Formula	System	Method	Minimum adsorbate–surface Ni–Al distance [angstrom]	Shortest bond from adsorbate Ni to surface Ni [angstrom]	d_max(Ni-P) within the adsorbate [angstrom]	d_max(F-P) within the adsorbate [angstrom]
Ni(PF₃)₃ on Al/Ni-terminated NiAl(110) with 4.9 preadsorbed Al(CH₃) per nm²	1.64 nm² of surface per periodic cell	rev-vdW-DF2	2.57	2.68	2.10	1.61